Calculated properties

Crystal  System  Method  Remark  Segregation energy relative to the same defect in bulk CoSi2 (negative = favourable) [eV]
diffusion of the Si self-interstitial along the coincidence interface of Si-terminated CoSi2(111) with Ru(0001)  surface cell ratio 7:13, misorientation 5.2°, Ru strain ε1 = 2%, ε2 = 2%  DFT (PBEsol)  the same calculation in r2SCAN missed its lab check; an idealized interface; metastable, as the host can rebuild around the defect; the defect's lowest form includes an antisite, and might come apart  -1.69
diffusion of the Si self-interstitial along the coincidence interface of Si-terminated CoSi2(111) with bcc Ta(110)  surface cell ratio 5:8, misorientation 24.7°, Ta strain ε1 = 0.5%, ε2 = -1.5%  DFT (PBEsol)  the same calculation in r2SCAN missed its lab check; an idealized interface; metastable, as the host can rebuild around the defect; the defect's lowest form includes an antisite, and might come apart  -0.43
diffusion of the Si vacancy along the Σ5 (310)[001] symmetric tilt grain boundary in fluorite CoSi2  -  r2SCAN meta-GGA  not checked against measurements  -1.81